When Sc2MnPt9 in P4/mmm is calculated with PBEsol, the density of states within about 0.4 eV of the Fermi level is 0.698 states/eV per atom, the spin polarisation near the Fermi level is 18.05 % and the largest spin moment on one atom is 3.763 μB. When Zn4SSe3 in Cm is calculated with SevenNet-l3i5 (machine-learned potential), the volume is 22.8 Å³ per atom. We ran LDA on a sheet of S5 Se1 Sn3 in P31m (1 layer) and found that its electron effective mass is 0.33 electron masses. We ran r2SCAN on a neutral Ru-on-Nb antisite in Nb2RuPd5 in Pbam (32-atom cell) and found that its mean outward shift of the defect site's first shell of neighbours is -0.001 Å and its largest shift of a host atom is 0.067 Å. We ran PBEsol+DMFT on Co4 Cr1 in I4/m and found that its largest lasting moment of a d shell in the paramagnet is 0.409 μB, its largest instantaneous moment of a d shell is 2.097 μB and its mass enhancement of the quasiparticles is 1.697. When the (100) surface plane of Ba8 Ca1 in I4/mmm (6.4 Å film) is calculated with HSE12s, the work function is 2.34 eV. When Nb2CrCo in P4/mmm is calculated with PBEsol, the volume is 14.1 Å³ per atom. We ran MS-B86bl on a neutral missing zinc atom (next to 4 Pd and 4 Zn) in Pd1 Ti1 Zn2 in F-43m (32-atom cell, from the pure elements) (remark: doubtful: it includes the strain energy of another functional's geometry) and found that its formation energy is 2.20 eV. When In substituting for Sn in Zr5Sn3Si in P63/mcm (1 in 12) is calculated with r2SCAN, the lattice constant a is 8.674 Å, the lattice constant c is 5.884 Å, the mean distance from the doped site to its 13 nearest neighbours is 3.228 Å and the change in volume per atom is 0.114 %. When Pb substituting for Sn in Sn2Ge3Si3 in Amm2 (1 in 8) is calculated with r2SCANh, the calculated widest gap near the Fermi level is 0.383 eV and the calculated gap between filled and empty levels is 0.383 eV. When a calcium-on-lanthanum substitution in In3 La3 Pt2 in P-62m (1 in 9) is calculated with optB88-vdW, the substitution energy is 0.34 eV. When Cr1 S5 Se1 Ta2 in Cm is calculated with HISS, the largest spin moment on one atom is 2.817 μB. When the (100) surface plane of Ir4 Ni5 in I4/mmm (7.8 Å film) is calculated with HSE06, the calculated band gap is 0.00 eV. We ran BEEF-vdW on the (110) surface plane of O3 Pt1 Sr1 in Cmcm (9.2 Å film) and found that its ionization energy is 4.73 eV. When the (110) surface plane of triclinic copper(II) tungstate (10.3 Å film) is calculated with HISS (remark: not the ground state; doubtful: this k-mesh is coarse for a metal), the ionization energy is 8.65 eV. When Al1 Fe6 Ir1 in C2/m is calculated with TM, the magnetic moment is 1.95 μB per atom. We ran LDA on Ir4 Ni1 W5 in P4/mmm and found that its density of states within about 0.2 eV of the Fermi level is 0.569 states/eV per atom. We ran HSE06 on Ag2 In1 Zr1 in P4mm and found that its calculated band gap is 0.00 eV. When a neutral missing oxygen atom (site 1 of 2) in Co4 O8 Sr1 in R-3m (26-atom cell) is calculated with PBEsol, the density of states within about 0.4 eV of the Fermi level is 0.765 states/eV per atom, the spin polarisation near the Fermi level is -42.55 %, the net spin moment of the cell is 3.848 μB and the largest spin moment on one atom is 0.423 μB. We ran r2SCAN on a neutral oxygen interstitial in Ca2 Cu2 Y1 in P4/mbm (30-atom cell) and found that its density of states within about 0.4 eV of the Fermi level is 0.643 states/eV per atom. We ran HSE06 on a zirconium-on-hafnium substitution in Cu4 Hf2 Ni3 in C2/m (1 in 8) and found that its density of states within about 0.4 eV of the Fermi level is 0.337 states/eV per atom. When D022 niobium trialuminide is calculated with HSE06, the density of states within about 0.4 eV of the Fermi level is 0.114 states/eV per atom. We ran MACE-MPA-0 (machine-learned potential) on Co1 Ge2 Pd1 Si2 in R3m and found that its bulk modulus is 129 GPa. When As1 Ir1 Te1 in Pca2_1 is calculated with PBEsol, the formation energy is -0.45 eV per atom. We ran vdW-DF-C09 on the (110) surface plane of As2 Ba1 Ca1 Zn1 in Cmc2_1 (12.5 Å film) (remark: doubtful: it includes the strain energy of another functional's geometry) and found that its surface energy is 1.16 J/m². We ran LDA on a neutral silicon-on-molybdenum antisite defect in Ge2 Mo1 Si2 W1 in P4/mmm (24-atom cell) and found that its density of states within about 0.4 eV of the Fermi level is 0.318 states/eV per atom. We ran r2SCAN+D3(BJ) on a neutral missing sulfur atom (site 2 of 4) in S8 Ta2 V1 W1 in Imm2 (24-atom cell, from the pure elements) and found that its formation energy is 3.36 eV. When Mn3 Ti2 V6 Zr1 in Immm is calculated with MACE-MPA-0 (machine-learned potential), the transverse speed of sound in a polycrystal is 2.641 km/s and the elastic Debye temperature is 369.5 K. We ran PBEsol on the (11-20) surface plane of Cd3 S3 Te1 Zn1 in P3m1 (8.3 Å film) and found that its calculated smallest direct gap is 1.572 eV. When a vanadium-on-silicon substitution in 3C-silicon carbide (3.7% V) is calculated with LDA (remark: doubtful: the moment doesn't fit the electron count, so bands are partly filled on this k-mesh), the net spin moment of the cell is 0.564 μB and the largest spin moment on one atom is 0.563 μB. When La1 Mg6 Y1 in P4/mmm is calculated with GAM, the density of states within about 0.4 eV of the Fermi level is 0.673 states/eV per atom. When a neutral cobalt-on-molybdenum antisite defect (site 2 of 2) in Co3 Mo2 Rh3 in P-6m2 (24-atom cell, from the pure elements) is calculated with r2SCAN, the formation energy is 0.35 eV.